Calculated properties

Compound  Symmetry  Theory  Cell volume per atom [Å³/atom]
Mg4Sc5Ni  P4/mmm  r²SCAN  21.9
Au4Ag3In2  C2/m  r²SCAN  18.2